Calculated properties

With r2SCAN, we obtain for Mn₂CoInC (No. 123) an ε_2^inter(3 eV) of 12 and an ε_2^inter(5 eV) of 11.

Calculations on Zn₂MnAl₃S₈ (No. 166) with r2SCAN yield an orbital-resolved DOS at E_F for Zn 3d (eV⁻¹ per Zn atom) of 0.006, an orbital-resolved DOS at E_F for Mn 3d (eV⁻¹ per Mn atom) of 0.67, an orbital-resolved DOS at E_F for Al 3p (eV⁻¹ per Al atom) of 0.005 and an orbital-resolved DOS at E_F for S 3p (eV⁻¹ per S atom) of 0.18.

With r2SCAN, we obtain for Ti₂Fe₂RhIrGa₂ (No. 115) a mean Ti Bader volume of 8.8 Å³, a mean Fe Bader volume of 12.8 Å³, a mean Rh Bader volume of 18.1 Å³, a mean Ir Bader volume of 20.4 Å³ and a mean Ga Bader volume of 11.8 Å³.

With r2SCAN, we obtain for Ca₂NbPt₃Si₄ (No. 115) a λ at the reflectance dip of 660 nm and a dip reflectance of 54 %.